1. Tb3Cu4Si4(121) surface in Immm: r2SCAN meta-GGA H2 adsorption energy ΔE_ads in the molecular state from r2SCAN -0.20 eV
2. Ta4SiSb2(110) surface in I4/mcm: r2SCAN meta-GGA H2 adsorption energy ΔE_ads in the molecular state from r2SCAN -0.26 eV